Relaxed structures from a DFT study of Si on Ga's site next to a vacancy of Ga in GaN (P63mc)

They can include metastable forms and reference structures, such as a clean host or a free molecule. Learned potentials proposed many of the starting structures, and made any amorphous part.

A periodic cell (Ga148N150Si, net moment 2 μB), relaxed in DD-r2SCAN (18.4% exact exchange):
299
Lattice="15.8551 0 0 -7.9275 13.7309 0 0 0 15.4707" pbc="T T T"
Ga 3.164 1.838 0.005
Ga 6.334 1.835 0.003
Ga -0.022 1.887 0.034
Ga 9.492 1.866 0.032
Ga 1.569 4.603 0.006
Ga 4.752 4.578 0
Ga 0.017 7.32 0.012
Ga 3.18 7.324 0.002
Ga 6.347 7.319 0.001
Ga 9.514 7.326 0.002
Ga -1.587 10.07 0.003
Ga 1.579 10.058 0.003
Ga 4.757 10.055 0.004
Ga 7.931 10.065 0.003
Ga -6.354 12.831 0
Ga -3.175 12.819 0.001
Ga 0 12.819 0.002
Ga 3.178 12.766 0.036
Ga 6.325 12.771 0.036
N -1.581 4.591 1.769
N -0.004 1.84 1.95
N 3.167 1.833 1.946
N 6.338 1.83 1.946
N 1.58 4.581 1.942
N 4.753 4.576 1.943
N 7.93 4.575 1.942
N 11.1 4.579 1.937
N -3.17 7.323 1.936
N 0.004 7.325 1.948
N 3.173 7.322 1.945
N 6.343 7.32 1.945
N 9.514 7.324 1.946
N -4.756 10.07 1.942
N -1.586 10.07 1.945
N 1.582 10.064 1.946
N 4.757 10.064 1.947
N 7.93 10.066 1.947
N -6.345 12.82 1.944
N -3.174 12.817 1.945
N -0.003 12.814 1.946
N 9.506 1.83 1.954
N 12.682 1.799 2.017
N 3.167 12.797 1.957
N 6.343 12.799 1.957
Ga 12.678 3.598 2.489
Ga -1.589 6.406 2.548
Ga 1.579 0.919 2.581
Ga 4.754 0.917 2.581
Ga 7.928 0.915 2.583
Ga 11.13 0.926 2.556
Ga 14.229 0.923 2.557
Ga -0.012 3.668 2.553
Ga 3.169 3.662 2.579
Ga 6.345 3.662 2.576
Ga 9.523 3.661 2.577
Ga 1.59 6.412 2.583
Ga 4.759 6.407 2.58
Ga 7.931 6.405 2.578
Ga 11.099 6.399 2.572
Ga -3.172 9.154 2.576
Ga -0.003 9.156 2.583
Ga 3.171 9.153 2.582
Ga 6.344 9.151 2.581
Ga 9.515 9.151 2.58
Ga -4.759 11.902 2.577
Ga -1.588 11.902 2.58
Ga 1.581 11.898 2.586
Ga 4.755 11.896 2.594
Ga 7.929 11.898 2.586
N 1.586 0.918 4.523
N 4.753 0.916 4.525
N 7.921 0.914 4.526
N 11.082 0.904 4.531
N 14.285 0.903 4.529
N -0.011 3.67 4.494
N 3.168 3.663 4.521
N 6.341 3.663 4.522
N 9.514 3.661 4.522
N 12.695 3.677 4.482
N -1.585 6.399 4.491
N 1.586 6.409 4.522
N 4.756 6.407 4.524
N 7.928 6.407 4.523
N 11.098 6.41 4.516
N -3.171 9.153 4.52
N -0.003 9.152 4.525
N 3.169 9.152 4.526
N 6.342 9.152 4.525
N 9.514 9.153 4.524
N -4.758 11.9 4.522
N -1.589 11.899 4.524
N 1.58 11.894 4.529
N 4.756 11.896 4.534
N 7.931 11.895 4.528
Ga -0.007 1.831 5.145
Ga 12.684 1.832 5.104
Ga -1.597 4.574 5.146
Ga 1.579 4.577 5.147
Ga 11.111 4.573 5.135
Ga -3.171 7.319 5.143
Ga -0.004 7.319 5.148
Ga 3.169 1.832 5.157
Ga 6.34 1.832 5.157
Ga 9.514 1.827 5.154
Ga 4.756 4.576 5.157
Ga 7.931 4.575 5.155
Ga 3.172 7.322 5.16
Ga 6.344 7.321 5.158
Ga 9.515 7.321 5.155
Ga -4.757 10.069 5.157
Ga -1.588 10.069 5.158
Ga 1.583 10.067 5.16
Ga 4.757 10.067 5.16
Ga 7.929 10.067 5.159
Ga -6.343 12.817 5.157
Ga -3.173 12.816 5.157
Ga -0.002 12.815 5.158
Ga 3.166 12.818 5.158
Ga 6.344 12.817 5.159
N 0.001 1.836 7.095
N 3.17 1.833 7.103
N 6.339 1.832 7.102
N 9.509 1.832 7.103
N 12.684 1.834 7.076
N -1.585 4.58 7.092
N 1.584 4.578 7.093
N 4.755 4.577 7.102
N 7.926 4.577 7.1
N 11.1 4.578 7.087
N -3.17 7.323 7.091
N -0.002 7.322 7.094
N 3.169 7.321 7.105
N 6.342 7.322 7.103
N 9.515 7.322 7.102
N -4.756 10.07 7.103
N -1.587 10.069 7.104
N 1.583 10.067 7.105
N 4.756 10.065 7.104
N 7.928 10.068 7.104
N -6.342 12.817 7.102
N -3.173 12.816 7.103
N -0.003 12.815 7.103
N 3.169 12.812 7.106
N 6.343 12.814 7.107
Ga 1.582 0.918 7.732
Ga 4.755 0.917 7.735
Ga 7.926 0.916 7.732
Ga 11.103 0.92 7.721
Ga 14.264 0.922 7.72
Ga -0.001 3.663 7.725
Ga 3.168 3.663 7.734
Ga 6.343 3.662 7.735
Ga 9.516 3.664 7.727
Ga 12.682 3.658 7.716
Ga -1.587 6.409 7.728
Ga 1.582 6.407 7.733
Ga 4.757 6.407 7.736
Ga 7.929 6.407 7.734
Ga 11.102 6.404 7.73
Ga -3.172 9.151 7.735
Ga -0.002 9.151 7.735
Ga 3.17 9.153 7.736
Ga 6.343 9.153 7.736
Ga 9.514 9.152 7.735
Ga -4.758 11.901 7.737
Ga -1.587 11.901 7.736
Ga 1.583 11.9 7.734
Ga 4.756 11.898 7.73
Ga 7.928 11.9 7.734
N 1.583 0.918 9.68
N 4.754 0.917 9.682
N 7.924 0.915 9.678
N 11.101 0.919 9.675
N 14.267 0.921 9.677
N 0.002 3.666 9.669
N 3.168 3.665 9.682
N 6.342 3.663 9.681
N 9.516 3.667 9.674
N 12.684 3.664 9.664
N -1.586 6.413 9.672
N 1.582 6.408 9.683
N 4.757 6.408 9.681
N 7.929 6.408 9.68
N 11.103 6.407 9.679
N -3.172 9.151 9.683
N -0.001 9.152 9.682
N 3.17 9.154 9.682
N 6.343 9.153 9.681
N 9.514 9.154 9.681
N -4.759 11.901 9.683
N -1.587 11.901 9.682
N 1.582 11.899 9.679
N 4.756 11.897 9.675
N 7.929 11.9 9.679
Ga -0.001 1.839 10.304
Ga 3.169 1.833 10.313
Ga 6.341 1.832 10.313
Ga 9.51 1.835 10.299
Ga 12.682 1.843 10.307
Ga -1.588 4.579 10.292
Ga 1.581 4.578 10.316
Ga 4.757 4.577 10.314
Ga 7.931 4.577 10.313
Ga 11.104 4.576 10.317
Ga -3.169 7.32 10.319
Ga -0.004 7.322 10.317
Ga 3.171 7.323 10.311
Ga 6.344 7.323 10.313
Ga 9.516 7.322 10.312
Ga -4.757 10.07 10.315
Ga -1.587 10.07 10.313
Ga 1.584 10.069 10.313
Ga 4.757 10.069 10.313
Ga 7.928 10.069 10.313
Ga -6.344 12.818 10.315
Ga -3.173 12.817 10.315
Ga -0.001 12.817 10.314
Ga 3.171 12.814 10.299
Ga 6.34 12.815 10.299
N 9.509 1.836 12.242
N -1.579 4.584 12.222
N 3.173 12.813 12.244
N 6.337 12.816 12.243
N 3.166 1.834 12.26
N 6.34 1.832 12.259
N -0.004 1.851 12.258
N 12.682 1.855 12.27
N 1.576 4.577 12.271
N 4.754 4.576 12.261
N 7.931 4.576 12.26
N 11.109 4.573 12.26
N -3.161 7.316 12.274
N -0.006 7.32 12.27
N 3.171 7.323 12.257
N 6.344 7.323 12.258
N 9.517 7.324 12.256
N -4.755 10.071 12.262
N -1.586 10.071 12.26
N 1.584 10.069 12.26
N 4.757 10.069 12.259
N 7.928 10.072 12.259
N -6.347 12.824 12.264
N -3.173 12.818 12.26
N 0 12.818 12.261
Ga 11.105 0.925 12.845
Ga 14.253 0.924 12.846
Ga 1.576 0.926 12.894
Ga 4.754 0.918 12.891
Ga 7.93 0.92 12.892
Ga -0.024 3.68 12.882
Ga 3.167 3.663 12.892
Ga 6.345 3.663 12.893
Ga 9.524 3.662 12.889
Ga 12.707 3.686 12.946
Ga -1.583 6.386 12.896
Ga 1.588 6.413 12.89
Ga 4.759 6.408 12.891
Ga 7.932 6.408 12.891
Ga 11.098 6.401 12.9
Ga -3.169 9.152 12.893
Ga -0.003 9.155 12.891
Ga 3.171 9.155 12.891
Ga 6.344 9.154 12.892
Ga 9.513 9.153 12.892
Ga -4.76 11.904 12.893
Ga -1.586 11.903 12.893
Ga 1.587 11.902 12.891
Ga 4.755 11.901 12.886
Ga 7.921 11.904 12.891
N 10.887 0.784 14.755
N 14.46 0.794 14.755
N 4.746 0.921 14.837
N 7.919 0.922 14.838
N 1.561 0.952 14.842
N 3.141 3.67 14.84
N 6.344 3.666 14.839
N 9.547 3.67 14.835
N 12.826 3.918 14.822
N 1.593 6.416 14.835
N 4.758 6.407 14.836
N 7.93 6.409 14.835
N 11.088 6.423 14.838
N -3.16 9.137 14.839
N -0.009 9.14 14.838
N 3.169 9.151 14.837
N 6.344 9.15 14.838
N 9.514 9.158 14.836
N -4.764 11.907 14.839
N -1.589 11.901 14.838
N 1.577 11.885 14.838
N 4.754 11.887 14.834
N 7.926 11.896 14.837
N -0.132 3.759 14.878
N -1.545 6.306 14.89
Si -1.615 4.598 15.448
Ga 7.945 4.58 15.469
Ga 11.162 4.567 15.468
Ga -3.176 7.301 15.468
Ga -4.755 10.067 15.469

A periodic cell (Ga148N150Si, charge -1, net moment 1 μB), relaxed in DD-r2SCAN (18.4% exact exchange):
299
Lattice="15.8551 0 0 -7.9275 13.7309 0 0 0 15.4707" pbc="T T T"
Ga 3.159 1.834 0.003
Ga 6.337 1.833 0.004
Ga 9.499 1.867 0.034
Ga 1.556 4.587 0.003
Ga 4.749 4.576 0
Ga 7.946 4.58 0
Ga 11.162 4.573 0
Ga 0.02 7.319 0.011
Ga 3.179 7.322 0.002
Ga 6.346 7.318 0.001
Ga 9.514 7.327 0.003
Ga -1.584 10.07 0.003
Ga 1.586 10.06 0.002
Ga 4.766 10.065 0.001
Ga 7.932 10.067 0.002
Ga -3.175 12.82 0
Ga 0.007 12.819 0.002
Ga 3.199 12.771 0.028
N -1.583 4.595 1.769
N -0.006 1.837 1.937
N 3.17 1.833 1.948
N 6.337 1.831 1.948
N 1.579 4.581 1.941
N 4.753 4.576 1.944
N 7.929 4.576 1.945
N 11.094 4.587 1.941
N -3.17 7.325 1.938
N 0.005 7.326 1.948
N 3.173 7.321 1.947
N 6.342 7.319 1.947
N 9.511 7.326 1.949
N -4.755 10.07 1.943
N -1.585 10.07 1.947
N 1.583 10.064 1.947
N 4.757 10.063 1.947
N 7.93 10.063 1.949
N -6.345 12.819 1.939
N -3.172 12.817 1.945
N -0.002 12.815 1.947
N 6.344 12.8 1.944
N 9.5 1.833 1.956
N 3.167 12.801 1.954
N 12.663 1.818 2.081
Ga 14.22 0.927 2.528
Ga 12.674 3.609 2.5
Ga -0.016 3.655 2.538
Ga -1.587 6.404 2.546
Ga 1.568 0.921 2.565
Ga 4.751 0.917 2.579
Ga 7.926 0.916 2.584
Ga 11.124 0.928 2.564
Ga 3.166 3.66 2.575
Ga 6.343 3.662 2.577
Ga 9.524 3.662 2.58
Ga 1.589 6.408 2.581
Ga 4.758 6.406 2.58
Ga 7.93 6.406 2.579
Ga 11.097 6.403 2.574
Ga -3.172 9.155 2.575
Ga -0.001 9.157 2.583
Ga 3.173 9.155 2.579
Ga 6.344 9.153 2.578
Ga 9.513 9.155 2.58
Ga -4.764 11.905 2.572
Ga -1.587 11.903 2.579
Ga 1.586 11.9 2.583
Ga 4.765 11.904 2.58
Ga 7.92 11.904 2.57
N 1.586 0.918 4.515
N 4.753 0.916 4.525
N 7.918 0.915 4.528
N 11.071 0.9 4.542
N 14.285 0.902 4.522
N -0.012 3.671 4.488
N 3.167 3.664 4.521
N 6.34 3.663 4.524
N 9.513 3.663 4.526
N 12.693 3.692 4.496
N -1.584 6.403 4.492
N 1.586 6.409 4.522
N 4.756 6.407 4.525
N 7.927 6.407 4.525
N 11.096 6.414 4.519
N -3.171 9.154 4.521
N -0.003 9.153 4.526
N 3.169 9.151 4.525
N 6.342 9.151 4.525
N 9.515 9.154 4.526
N -4.757 11.9 4.52
N -1.589 11.9 4.525
N 1.579 11.893 4.527
N 4.754 11.896 4.528
N 7.931 11.895 4.521
Ga -0.01 1.829 5.134
Ga 12.684 1.834 5.083
Ga -1.594 4.576 5.147
Ga 1.575 4.574 5.143
Ga 11.11 4.577 5.141
Ga -3.17 7.319 5.144
Ga -0.004 7.319 5.147
Ga -6.346 12.819 5.149
Ga 6.344 12.821 5.149
Ga 3.165 1.83 5.153
Ga 6.338 1.831 5.158
Ga 9.512 1.827 5.159
Ga 4.754 4.576 5.157
Ga 7.93 4.575 5.156
Ga 3.171 7.322 5.159
Ga 6.343 7.322 5.158
Ga 9.514 7.323 5.157
Ga -4.757 10.071 5.156
Ga -1.588 10.07 5.158
Ga 1.584 10.067 5.159
Ga 4.757 10.07 5.155
Ga 7.928 10.071 5.154
Ga -3.175 12.816 5.156
Ga -0.001 12.815 5.158
Ga 3.168 12.816 5.158
N 0.002 1.837 7.087
N 3.169 1.832 7.1
N 6.339 1.832 7.104
N 9.507 1.834 7.107
N 12.683 1.835 7.065
N -1.583 4.582 7.093
N 1.584 4.578 7.09
N 4.755 4.576 7.103
N 7.925 4.578 7.102
N 11.098 4.58 7.092
N -3.169 7.323 7.092
N -0.002 7.322 7.094
N 3.169 7.321 7.104
N 6.342 7.321 7.103
N 9.515 7.323 7.104
N -4.755 10.07 7.103
N -1.587 10.069 7.105
N 1.584 10.066 7.104
N 4.756 10.064 7.1
N 7.928 10.068 7.101
N -6.342 12.817 7.097
N -3.173 12.816 7.103
N -0.003 12.815 7.103
N 3.169 12.81 7.106
N 6.342 12.813 7.099
Ga 1.579 0.918 7.73
Ga 4.753 0.917 7.736
Ga 7.927 0.916 7.735
Ga 11.107 0.921 7.718
Ga 14.263 0.922 7.713
Ga -0.001 3.661 7.725
Ga 3.166 3.662 7.734
Ga 6.342 3.662 7.737
Ga 9.516 3.665 7.732
Ga 12.683 3.655 7.714
Ga -1.587 6.408 7.73
Ga 1.582 6.405 7.733
Ga 4.756 6.407 7.737
Ga 7.929 6.407 7.736
Ga 11.102 6.404 7.734
Ga -3.172 9.151 7.736
Ga -0.001 9.151 7.736
Ga 3.171 9.154 7.736
Ga 6.343 9.154 7.735
Ga 9.513 9.154 7.736
Ga -4.76 11.902 7.736
Ga -1.587 11.901 7.737
Ga 1.585 11.9 7.735
Ga 4.758 11.899 7.728
Ga 7.927 11.902 7.731
N 1.582 0.917 9.675
N 4.754 0.917 9.682
N 7.925 0.915 9.68
N 11.104 0.918 9.67
N 14.269 0.92 9.663
N 0.002 3.664 9.666
N 3.167 3.664 9.681
N 6.342 3.662 9.683
N 9.516 3.666 9.677
N 12.685 3.663 9.66
N -1.586 6.413 9.673
N 1.583 6.407 9.683
N 4.757 6.407 9.682
N 7.929 6.407 9.681
N 11.104 6.407 9.682
N -3.171 9.151 9.684
N -0.001 9.151 9.683
N 3.171 9.153 9.681
N 6.343 9.153 9.679
N 9.514 9.154 9.681
N -4.759 11.901 9.682
N -1.587 11.901 9.683
N 1.582 11.898 9.679
N 4.757 11.895 9.669
N 7.93 11.9 9.673
Ga -0.006 1.835 10.313
Ga 3.164 1.83 10.316
Ga 6.341 1.831 10.316
Ga 9.516 1.833 10.301
Ga 12.691 1.839 10.315
Ga -1.587 4.575 10.294
Ga 1.578 4.574 10.319
Ga 4.755 4.575 10.316
Ga 7.932 4.576 10.316
Ga 11.109 4.572 10.32
Ga -3.168 7.319 10.323
Ga -0.004 7.32 10.319
Ga 3.171 7.323 10.313
Ga 6.344 7.323 10.315
Ga 9.517 7.322 10.315
Ga -4.758 10.071 10.317
Ga -1.586 10.07 10.316
Ga 1.586 10.07 10.315
Ga 4.759 10.071 10.314
Ga 7.928 10.073 10.315
Ga -6.348 12.82 10.318
Ga -3.174 12.817 10.317
Ga 0.001 12.817 10.317
Ga 3.175 12.815 10.3
Ga 6.341 12.819 10.305
N 9.513 1.833 12.243
N -0.001 1.852 12.249
N -1.579 4.583 12.221
N 3.175 12.812 12.24
N 6.337 12.808 12.231
N 3.167 1.832 12.259
N 6.342 1.831 12.261
N 12.691 1.851 12.259
N 1.576 4.576 12.272
N 4.754 4.575 12.262
N 7.932 4.575 12.262
N 11.111 4.571 12.261
N -3.16 7.316 12.276
N -0.006 7.32 12.271
N 3.171 7.322 12.258
N 6.344 7.32 12.259
N 9.518 7.322 12.257
N -4.754 10.07 12.262
N -1.585 10.071 12.261
N 1.585 10.068 12.261
N 4.757 10.064 12.257
N 7.929 10.069 12.257
N -6.348 12.824 12.262
N -3.172 12.817 12.261
N 0.003 12.817 12.262
Ga 11.124 0.927 12.846
Ga 1.565 0.928 12.906
Ga 4.752 0.919 12.894
Ga 7.936 0.921 12.894
Ga 14.266 0.911 12.939
Ga -0.028 3.669 12.888
Ga 3.165 3.659 12.894
Ga 6.345 3.661 12.895
Ga 9.529 3.66 12.89
Ga -1.583 6.38 12.9
Ga 1.588 6.409 12.894
Ga 4.759 6.407 12.892
Ga 7.933 6.407 12.893
Ga 11.1 6.397 12.904
Ga -3.169 9.152 12.895
Ga 0 9.154 12.894
Ga 3.174 9.155 12.894
Ga 6.346 9.155 12.893
Ga 9.512 9.154 12.895
Ga -4.764 11.906 12.896
Ga -1.585 11.904 12.895
Ga 1.595 11.905 12.894
Ga 4.764 11.904 12.888
Ga 7.914 11.909 12.903
Ga 12.713 3.667 12.952
N 10.882 0.783 14.748
N 14.364 0.832 14.778
N 4.755 0.922 14.839
N 7.924 0.923 14.84
N 1.581 0.953 14.845
N 3.143 3.67 14.84
N 6.345 3.666 14.841
N 9.547 3.673 14.837
N 12.816 3.949 14.818
N 1.594 6.411 14.837
N 4.759 6.404 14.837
N 7.93 6.407 14.837
N 11.085 6.429 14.84
N -3.158 9.137 14.84
N -0.006 9.141 14.839
N 3.172 9.148 14.839
N 6.346 9.143 14.837
N 9.517 9.151 14.837
N -4.759 11.905 14.84
N -1.584 11.902 14.84
N 1.583 11.886 14.839
N 4.762 11.88 14.831
N 7.936 11.87 14.839
N -0.136 3.759 14.876
N -1.543 6.312 14.892
Si -1.614 4.594 15.444
Ga -0.102 1.822 15.464
Ga -3.174 7.3 15.467
Ga -4.756 10.069 15.468
Ga -6.365 12.835 15.458
Ga 6.339 12.853 15.461

A periodic cell (Ga148N150Si, charge -2), relaxed in DD-r2SCAN (18.4% exact exchange):
299
Lattice="15.8551 0 0 -7.9275 13.7309 0 0 0 15.4707" pbc="T T T"
Ga 7.93 4.576 0.001
Ga 11.101 4.577 0.002
Ga 9.518 7.322 0.001
Ga -4.76 10.075 0
Ga -1.589 10.075 0.003
Ga 4.761 10.074 0.001
Ga 7.93 10.06 0.002
Ga -6.366 12.833 0.004
Ga -3.178 12.82 0.005
Ga 3.171 12.813 0.001
Ga 6.355 12.8 0.012
N -0.016 1.812 1.771
N 3.166 1.822 1.94
N 6.338 1.83 1.94
N 9.514 1.83 1.944
N 12.684 1.83 1.94
N -1.595 4.574 1.939
N 4.77 4.581 1.943
N 7.935 4.578 1.949
N 11.096 4.577 1.949
N -3.171 7.323 1.945
N -0.008 7.334 1.945
N 3.181 7.334 1.943
N 6.347 7.325 1.946
N 9.516 7.324 1.948
N -4.759 10.072 1.946
N 1.585 10.072 1.943
N 4.763 10.076 1.949
N 7.93 10.067 1.948
N -6.349 12.816 1.944
N -0.003 12.816 1.946
N 3.171 12.816 1.947
N -1.592 10.076 1.951
N -3.174 12.812 1.951
N 6.342 12.807 1.951
N 1.588 4.577 2.14
Ga 1.583 0.93 2.54
Ga 14.271 0.916 2.547
Ga 0.035 3.688 2.504
Ga 3.145 3.688 2.533
Ga 1.587 6.375 2.529
Ga 4.745 0.922 2.567
Ga 7.92 0.919 2.571
Ga 11.098 0.915 2.574
Ga 6.334 3.667 2.567
Ga 9.513 3.663 2.579
Ga 12.69 3.668 2.571
Ga -1.57 6.403 2.565
Ga 4.745 6.403 2.566
Ga 7.926 6.407 2.576
Ga 11.103 6.407 2.577
Ga 0 9.146 2.569
Ga 3.169 9.144 2.567
Ga 6.34 9.15 2.577
Ga -3.169 9.151 2.575
Ga 9.515 9.152 2.58
Ga -4.758 11.903 2.577
Ga -1.589 11.901 2.58
Ga 1.582 11.895 2.573
Ga 4.753 11.896 2.582
Ga 7.928 11.895 2.582
N 1.57 0.919 4.491
N 4.756 0.909 4.518
N 7.928 0.916 4.521
N 11.099 0.915 4.522
N 14.273 0.913 4.494
N -0.031 3.631 4.503
N 3.2 3.646 4.529
N 6.351 3.66 4.52
N 9.514 3.66 4.526
N 12.675 3.66 4.518
N -1.588 6.406 4.52
N 1.584 6.44 4.531
N 4.759 6.41 4.522
N 7.93 6.409 4.524
N 11.098 6.408 4.525
N -3.174 9.155 4.524
N -0.005 9.163 4.522
N 3.174 9.164 4.52
N 6.344 9.156 4.525
N 9.513 9.154 4.527
N -4.76 11.901 4.523
N -1.587 11.902 4.527
N 1.584 11.904 4.523
N 4.756 11.903 4.527
N 7.927 11.897 4.524
Ga 3.169 1.837 5.138
Ga 6.337 1.833 5.149
Ga 12.688 1.832 5.144
Ga -1.581 4.569 5.14
Ga 1.583 4.575 5.057
Ga 4.755 4.573 5.147
Ga 0.005 7.324 5.147
Ga 3.165 7.323 5.146
Ga 1.585 10.067 5.15
Ga -6.345 12.824 5.145
Ga 6.342 12.819 5.148
Ga -0.005 1.836 5.151
Ga 9.512 1.83 5.156
Ga 7.926 4.576 5.154
Ga 11.099 4.576 5.156
Ga -3.166 7.32 5.153
Ga 6.338 7.32 5.151
Ga 9.514 7.321 5.157
Ga -4.756 10.07 5.158
Ga -1.585 10.07 5.154
Ga 4.754 10.069 5.155
Ga 7.927 10.068 5.159
Ga -3.172 12.818 5.154
Ga -0.001 12.817 5.155
Ga 3.168 12.816 5.157
N -0.003 1.824 7.096
N 3.167 1.823 7.09
N 6.341 1.829 7.097
N 9.513 1.829 7.104
N 12.685 1.829 7.093
N -1.59 4.576 7.092
N 1.582 4.575 7.052
N 4.761 4.578 7.098
N 7.93 4.577 7.101
N 11.099 4.575 7.104
N -3.173 7.324 7.1
N -0.006 7.327 7.099
N 3.175 7.328 7.097
N 6.346 7.326 7.098
N 9.514 7.323 7.104
N -4.757 10.071 7.104
N -1.588 10.071 7.101
N 1.585 10.072 7.098
N 4.758 10.072 7.102
N 7.928 10.071 7.105
N -6.344 12.815 7.092
N -3.173 12.815 7.102
N -0.001 12.817 7.103
N 3.17 12.817 7.104
N 6.341 12.817 7.096
Ga 1.586 0.916 7.729
Ga 4.751 0.919 7.733
Ga 7.924 0.917 7.738
Ga 11.101 0.917 7.738
Ga 14.269 0.917 7.734
Ga 0.009 3.669 7.711
Ga 3.159 3.666 7.71
Ga 6.338 3.662 7.733
Ga 9.513 3.662 7.738
Ga 12.69 3.661 7.736
Ga -1.584 6.404 7.73
Ga 1.585 6.396 7.71
Ga 4.755 6.408 7.727
Ga 7.926 6.407 7.735
Ga 11.101 6.407 7.737
Ga -3.17 9.153 7.736
Ga 0 9.151 7.732
Ga 3.169 9.151 7.733
Ga 6.34 9.152 7.736
Ga 9.513 9.154 7.738
Ga -4.759 11.903 7.736
Ga -1.588 11.9 7.737
Ga 1.584 11.898 7.738
Ga 4.757 11.9 7.737
Ga 7.927 11.904 7.735
N 1.583 0.911 9.667
N 4.754 0.917 9.676
N 7.925 0.916 9.684
N 11.101 0.917 9.686
N 14.265 0.913 9.676
N 0.001 3.662 9.656
N 3.165 3.661 9.659
N 6.344 3.659 9.674
N 9.514 3.661 9.682
N 12.687 3.658 9.683
N -1.589 6.402 9.672
N 1.585 6.403 9.657
N 4.76 6.41 9.664
N 7.929 6.407 9.679
N 11.1 6.407 9.681
N -3.172 9.153 9.681
N -0.001 9.157 9.673
N 3.17 9.158 9.674
N 6.342 9.155 9.68
N 9.513 9.154 9.683
N -4.761 11.902 9.683
N -1.588 11.901 9.681
N 1.584 11.9 9.682
N 4.758 11.902 9.683
N 7.927 11.903 9.684
Ga 0.002 1.839 10.298
Ga 3.163 1.838 10.315
Ga 6.334 1.834 10.322
Ga 9.511 1.831 10.319
Ga 12.69 1.831 10.326
Ga -1.572 4.573 10.323
Ga 1.582 4.577 10.326
Ga 4.749 4.578 10.306
Ga 7.923 4.575 10.319
Ga 11.103 4.575 10.318
Ga -3.164 7.319 10.318
Ga 0.005 7.317 10.309
Ga 3.168 7.317 10.308
Ga 6.337 7.319 10.316
Ga 9.513 7.32 10.317
Ga -4.755 10.07 10.318
Ga -1.582 10.067 10.319
Ga 1.584 10.063 10.321
Ga 4.752 10.066 10.319
Ga 7.926 10.069 10.315
Ga -6.343 12.824 10.322
Ga -3.173 12.822 10.319
Ga -0.002 12.815 10.319
Ga 3.17 12.814 10.318
Ga 6.341 12.82 10.322
N -0.001 1.826 12.223
N 3.151 1.821 12.247
N 4.76 4.586 12.229
N -0.009 7.324 12.232
N 3.181 7.323 12.23
N 6.332 1.832 12.264
N 9.514 1.829 12.264
N 12.696 1.826 12.278
N -1.572 4.57 12.261
N 1.574 4.572 12.254
N 7.928 4.575 12.258
N 11.103 4.574 12.259
N -3.17 7.321 12.261
N 6.348 7.326 12.256
N 9.516 7.322 12.26
N -4.757 10.073 12.263
N -1.586 10.071 12.259
N 1.585 10.066 12.261
N 4.757 10.072 12.259
N 7.928 10.07 12.259
N -6.347 12.824 12.273
N -3.174 12.819 12.26
N -0.002 12.817 12.262
N 3.17 12.815 12.262
N 6.342 12.824 12.272
Ga 1.566 0.939 12.889
Ga 4.732 0.929 12.909
Ga 7.917 0.919 12.899
Ga 11.102 0.915 12.898
Ga 14.298 0.93 12.902
Ga 3.161 3.678 12.943
Ga 6.321 3.672 12.907
Ga 9.513 3.664 12.897
Ga 12.701 3.67 12.907
Ga -1.567 6.401 12.894
Ga 1.587 6.398 12.944
Ga 4.746 6.403 12.892
Ga 7.925 6.406 12.896
Ga 11.104 6.405 12.896
Ga 0.002 9.134 12.907
Ga 3.168 9.133 12.907
Ga -3.166 9.152 12.896
Ga 6.338 9.15 12.895
Ga 9.514 9.152 12.893
Ga -4.757 11.907 12.895
Ga -1.591 11.9 12.897
Ga 1.582 11.892 12.898
Ga 4.755 11.898 12.897
Ga 7.926 11.897 12.896
Ga 0.026 3.649 12.957
N 4.727 0.89 14.847
N 7.923 0.918 14.842
N 11.121 0.916 14.843
N -0.189 3.391 14.816
N 3.319 3.585 14.771
N 6.374 3.671 14.841
N 9.52 3.662 14.839
N 12.664 3.666 14.843
N -1.578 6.382 14.835
N 4.769 6.417 14.829
N 7.936 6.413 14.84
N 11.101 6.409 14.839
N 1.584 6.588 14.774
N -3.179 9.154 14.841
N -0.028 9.183 14.842
N 3.197 9.187 14.842
N 6.35 9.158 14.839
N 9.516 9.154 14.837
N -4.78 11.918 14.842
N -1.597 11.905 14.84
N 1.585 11.905 14.841
N 4.769 11.919 14.841
N 7.929 11.889 14.839
N 14.373 0.922 14.894
N 1.432 0.978 14.878
Si -0.03 1.844 15.445
Ga 6.31 1.844 15.457
Ga 9.515 1.833 15.467
Ga 12.707 1.85 15.467
Ga 3.134 1.909 15.467
Ga -1.533 4.54 15.465
Ga 4.71 4.571 15.456
Ga -3.151 7.308 15.467
Ga 0.039 7.296 15.46
Ga 3.138 7.29 15.455
Ga 6.333 7.317 15.468
Ga 1.584 10.05 15.459
Ga -0.006 12.816 15.469
